Computed values

[PBE0] Hg4S2SeTe (P3m1) (remark: doubtful: the run may have ended in a false, metastable or unconverged electronic or spin state): calculated energy band gap = 0.77 eV
[DFT (PBE)] LiFeSn4 (I4/mcm): maximum local spin moment = 1.380 μ_B
[PBE+D3(BJ)] SbSI (Pnma) (remark: doubtful): hole effective mass mh* harmonically averaged over directions = 0.589 mₑ
[SevenNet-0 (machine-learned potential)] W8CoPtSi2 (P422): lowest zone-center optical phonon frequency (negative if imaginary) = 59.34 cm-1
[DFT (LDA)] hcp Mg (P63/mmc): out-of-plane (c-axis) ρλ product = 8.659 10⁻¹⁶ Ω m²
[PBE+D3(BJ)] CuBiSbCl (P3m1), at 2 GPa (remark: doubtful: the gap is so narrow that the bands may be inverted): hole effective mass mh* harmonically averaged over directions = 0.189 mₑ
[DFT (PBE)] InFeCrO4 (R3m): theoretical density = 5.557 g/cm³, mean nearest-neighbour (NN) spacing = 2.011 Å, lattice constant a = 3.383 Å, c = 25.93 Å, average In-site bond length (6 nearest neighbors) = 2.233 Å
[r²SCANh] Hf2ZrS3Se3 (P3m1), (0001) in-plane biaxial strain of +0.75%: calculated energy band gap = 1.11 eV
[DFT (PBE)] FeNi (P4/mmm), at the lattice parameters of FePd: mean nearest-neighbour (NN) spacing = 2.687 Å, average Ni-site bond length (12 nearest neighbors) = 2.695 Å
[PET-OMAD-S (machine-learned potential)] InGaZnO4 (R3m), (0001) in-plane biaxial strain of +0.75%: mean atomic volume = 11.8 Å^3/atom
[DFT (PBEsol)] SiGe5 (I-4m2): lowest zone-center optical phonon frequency (negative if imaginary) = 70.60 cm-1
[DFT (PBE)] NaMo3Se3 (P63/m), (11-20) in-plane biaxial strain of -1.5%: c = 4.442 Å, theoretical density = 6.064 g/cm³, mean nearest-neighbour (NN) spacing = 2.728 Å, shortest bond length from Na to its first coordination sphere = 3.242 Å, first-shell Na bond distance (max.) = 3.695 Å, lattice strain perpendicular to the (11-20) planes = 1.551 % [experiment: unstrained NaMo3Se3 (P63/m): c = 4.479 Å]
[DFT (PBEsol)] CdI2, isolated sheet: average in-plane Young's modulus of the sheet = 24.67 N/m
[SevenNet-l3i5+D3(BJ) (machine-learned potential)] Sr2ZrSnO6 (P4mm): energy per atom referenced to the Amm2 structure = 0.01 meV/atom
[PET-MAD-S 1.6 (machine-learned potential)] SbTe2I (Pmma) (remark: without LO-TO splitting): top zone-centre optical mode = 180 cm-1
[optB88-vdW] In4AlP5 (R3m): hole effective mass mh* harmonically averaged over directions = 0.147 mₑ